AlNi [Pm-3m, No. 221], decohesion at a (110) layer of copper atoms substituting for nickel, 2.16 Cu per nm² or 1 per 4 primitive cells of the plane, neutral cell, cut between atomic planes 2.02 Å apart, with Ni and Al outermost on both sides by RPBE on rescaled r²SCAN geometries (remark: not checked against measurements) → change in rigid work of separation per Cu atom relative to the pure crystal -0.37 eV, maximum traction under rigid separation (estimated at the r2SCAN peak-traction opening) 22.2 GPa, estimated change in peak cohesive stress (σ_max − σ_max,pure)/σ_max,pure at the r2SCAN peak-traction opening -2.7 %
CoSi2 [Fm-3m, No. 225], decohesion at a (111) layer of copper atoms substituting for cobalt, fluorite-type structure, 2.05 Cu per nm² or 1 per 4 primitive cells of the plane, neutral cell, cut between atomic planes 1.53 Å apart, with Si outermost on both sides by r2SCAN (remark: not checked against measurements) → change in rigid work of separation per Cu atom relative to the pure crystal -0.46 eV, theoretical cohesive strength for rigid-block separation 29.9 GPa, relative change in peak traction with respect to the pure crystal -2.7 %